Relaxed structures from a DFT study of N on O's site next to interstitial Li in HfO2 (P21/c); on the O site with 4 Hf at a mean 2.20 Å

They can include metastable forms, forms that only their symmetry keeps from distorting, and reference structures, such as a clean host or a free molecule. Many lattices were held, and may come from another functional. Learned potentials proposed many of the starting structures, and made any amorphous part.

A supercell with the defect (48 Hf, 1 Li, 1 N and 95 O atoms, charge -1, net moment 1 μB), relaxed in HSE06:
145
Lattice="-4.2489 10.3633 -5.2169 4.2489 10.3633 5.2169 11.0918 -5.1816 -5.2374" pbc="T T T"
Hf 7.635 5.396 -8.883
O 6.123 6.535 -7.941
O 6.617 3.848 -7.719
O 6.651 9.033 -7.728
O 8.48 0.861 -7.045
O 3.365 6.019 -7.047
O 8.42 6.038 -7.006
O 8.47 11.246 -7.034
Hf 5.081 10.143 -6.757
Hf 5.066 4.959 -6.739
Hf 7.321 2.378 -6.318
Hf 2.196 7.543 -6.327
Hf 7.296 7.567 -6.297
O -1.177 8.629 -6.054
O 3.955 8.601 -6.063
O 9.028 -1.72 -6.047
O 3.902 3.453 -6.024
O 9.021 3.452 -6.032
O 9.016 8.651 -6.027
O 5.745 1.256 -5.353
O 10.849 1.258 -5.351
O 10.846 11.63 -5.351
O 0.587 11.651 -5.375
O 10.841 -3.917 -5.34
O 0.634 6.418 -5.342
O 5.746 6.423 -5.333
O 10.832 6.443 -5.309
O 5.733 11.617 -5.345
O 1.274 9.06 -5.199
O 6.215 3.919 -5.11
O 6.219 9.112 -5.109
O 8.049 1.727 -4.431
O 2.956 6.864 -4.446
O 8.037 6.924 -4.405
O -2.181 12.06 -4.411
O 2.925 12.078 -4.444
O 8.037 12.088 -4.43
Li -0.888 10.801 -4.274
Hf 9.757 -2.362 -4.16
Hf 9.764 2.819 -4.165
Hf -0.412 8.043 -4.181
Hf 9.753 13.163 -4.156
Hf 4.652 2.804 -4.143
Hf 4.642 7.984 -4.147
Hf 9.772 7.998 -4.147
Hf 4.633 13.161 -4.148
Hf -0.415 13.262 -4.088
Hf 6.88 0.215 -3.725
Hf 11.975 0.226 -3.707
Hf 1.752 5.396 -3.703
Hf 6.871 5.4 -3.703
Hf 11.985 5.402 -3.709
Hf 1.723 10.569 -3.691
Hf 6.867 10.578 -3.701
Hf 12.005 10.595 -3.725
Hf 6.87 15.755 -3.707
O 8.605 -0.852 -3.445
O 3.474 4.298 -3.412
O 8.593 4.322 -3.429
O -1.744 9.483 -3.383
O 3.483 9.454 -3.397
O 8.597 9.512 -3.432
O 3.479 14.681 -3.429
O 8.59 14.673 -3.433
O 5.324 1.328 -2.751
N 0.132 11.691 -2.753
O 10.416 1.342 -2.74
O 0.203 6.504 -2.725
O 5.309 6.519 -2.728
O 10.42 6.52 -2.726
O 5.306 11.694 -2.733
O 10.427 11.701 -2.747
O 5.306 16.874 -2.744
O 5.819 -1.352 -2.565
O 0.675 3.837 -2.499
O 5.782 3.845 -2.504
O 10.895 3.851 -2.512
O 0.669 8.999 -2.497
O 5.805 9.03 -2.501
O 10.904 9.029 -2.524
O 5.782 14.202 -2.507
O 0.686 14.277 -2.494
O 2.523 0.863 -1.8
O 7.615 0.856 -1.828
O 7.609 6.045 -1.81
O 2.516 6.067 -1.826
O 12.734 6.059 -1.828
O 2.533 11.241 -1.817
O 7.618 11.238 -1.818
O 2.512 16.427 -1.817
Hf 4.278 -0.242 -1.56
Hf 9.341 10.154 -1.552
Hf -0.88 4.969 -1.54
Hf 4.218 4.969 -1.536
Hf 9.328 4.966 -1.539
Hf 4.212 10.136 -1.538
Hf -0.884 10.198 -1.526
Hf -0.9 15.344 -1.508
Hf 4.214 15.316 -1.53
Hf 1.345 2.371 -1.081
Hf 6.439 2.36 -1.096
Hf 11.541 2.38 -1.1
Hf 1.319 7.552 -1.096
Hf 6.442 7.563 -1.095
Hf 11.556 7.561 -1.107
Hf 1.284 12.704 -1.14
Hf 6.431 12.73 -1.09
Hf 1.34 17.927 -1.075
O 3.033 3.491 -0.789
O 8.16 3.452 -0.824
O 13.261 3.466 -0.821
O 3.038 8.645 -0.794
O 8.17 8.641 -0.831
O 3.04 13.814 -0.826
O 4.874 6.446 -0.117
O 9.99 6.436 -0.132
O 4.881 11.61 -0.115
O 0.243 3.929 0.115
O 5.376 3.949 0.107
O 10.457 3.923 0.1
O 0.244 9.117 0.112
O 5.356 9.102 0.113
O 10.478 9.112 0.071
O 0.234 14.298 0.106
O 5.35 14.274 0.106
O 0.22 19.48 0.118
O 2.068 6.897 0.801
O 7.192 6.914 0.786
O 12.287 6.91 0.785
O 2.066 12.064 0.778
O 7.187 12.075 0.795
O 2.07 17.283 0.795
Hf 3.782 7.991 1.081
Hf 8.916 7.987 1.054
Hf 3.771 13.157 1.059
Hf 6.02 5.424 1.522
Hf 6.017 10.574 1.53
O 2.595 4.33 1.835
O 2.611 9.489 1.816
O 7.735 9.484 1.784
O 2.617 14.671 1.795
O 4.443 6.535 2.499
O 4.448 11.695 2.498
O 4.925 9.038 2.727
Hf 3.355 10.149 3.692
